Calculated properties

With HSE06 ΔSCF on r²SCAN+rVV10 geometries, we obtain for a surface Zn atom (bonded to 3 O, and to Cl of the adsorbate; 1.6 Å below the adsorbate-free surface's top heavy atom) beside intact adsorbed TiCl4 on pristine surface of amorphous InGaZnO₄ (coverage 0.86 per nm²) (remark: its lab check passed, but had no case like this; one small patch, and a learned potential made the glass) a XPS chemical shift of Zn 2p3/2 from the substrate component of 0.53 eV.
With HSE06-D3(BJ)//r²SCAN+rVV10, we obtain for the etch step (*O)SiF3 + HF(g) + NH3(g) → *OH + NH3(g) + SiF4(g) (HF breaking the last Si-O back bond, with NH3 as the proton's relay; once the site has reacted with 2 HF) on OH-terminated a-SiO₂, 4.1 OH/nm² (at a site where one Si atom starts bonded to F at 1.56, F at 1.57, F at 1.57, O at 1.60 Å, 1.45 nm² cell) (remark: not checked against measurements; one patch of a glass that a learned potential made; one site of one small amorphous model; the surface is metastable, as it has a lower form) a combined adsorption energy of the two reactant molecules before reaction (negative = exothermic) of -1.28 eV, an energy of the separated products relative to the separated reactants of -0.16 eV, a final-state energy before desorption, relative to the separated reactants of -1.08 eV and an E_des of both gaseous products of 0.92 eV.
Calculations on a surface Ru atom (bonded to O and 9 Ru, and to C of the adsorbate; 1.1 Å below the adsorbate-free surface's top heavy atom) beside the adsorbed product of the step RuCp2 → C10H9Ru* + H* (RuCp2 dissociates at a C-H bond of a ring) on Ru(0001) slab with an ordered (2×2) overlayer of O adatoms in threefold hcp positions (¼ monolayer) (coverage 0.99 per nm²) with PBEsol ΔSCF on r²SCAN+rVV10 geometries (remark: its lab check passed, but had no case like this; the product may have lower forms) yield a Ru 3d5/2 core-level binding energy relative to E_F (calibrated against one experimental peak) of 280.16 eV and a XPS chemical shift of Ru 3d5/2 from the substrate component of 0.17 eV.
Calculations on an iridium atom occupying a hafnium lattice site in baddeleyite-type HfO₂ (net spin 1 μB at charge 0 and 0 μB at charge -1) with r²SCAN (remark: the host also self-traps holes; from an extrapolated curve; such barriers missed their lab check, and real ones can be far lower) yield a classical hole-capture energy barrier from the crossing of the configuration-coordinate curves, initial charge -1 of 0.53 eV.
Calculations on Ti on an interstitial site at the Shockley partial with a 90° angle between Burgers vector and dislocation line in Si in Fd-3m (Burgers vector 1/6⟨112⟩, line along ⟨110⟩, glide plane (111), core structure: glide set, with the double-period reconstruction, one defect per 15.4 Å of line) with HSE06 on r²SCAN geometries (remark: the same calculation in r2SCAN missed its lab check) yield a segregation energy to the dislocation for charge state +1, sign chosen so that positive means attraction of 0.42 eV.